First-principles data

amorphous Al3O3N, interstitial Ag
functional: HSE06
remark: this method missed its lab check in oxides; a learned potential made the glass; only 3 of 6 sites gave a value
standard deviation over sites of the vertical charge transition level above the VBM, charge +2 to +1: 0.19 eV

amorphous TiO2, interstitial Pt
functional: HSE06
remark: this method missed its lab check; a learned potential made the glass; only 2 of 6 sites gave a value
standard deviation over sites of the vertical charge transition level above the VBM, charge +4 to +3: 0.63 eV

melt-quenched amorphous silicon-nitrogen (42.9 at.% Si and 57.1 at.% N), point defect Os_Si
functional: HSE06
remark: this method missed its lab check in oxides; a learned potential made the glass
standard deviation over sites of the vertical charge transition level above the VBM, charge +2 to +1: 0.38 eV
standard deviation over sites of the vertical charge transition level above the VBM, charge +1 to 0: 0.41 eV
standard deviation over sites of the vertical charge transition level above the VBM, charge 0 to +1: 0.35 eV
standard deviation over sites of the vertical charge transition level above the VBM, charge 0 to -1: 0.40 eV
standard deviation over sites of the vertical charge transition level above the VBM, charge -1 to 0: 0.63 eV
standard deviation over sites of the vertical charge transition level above the VBM, charge -2 to -1: 0.51 eV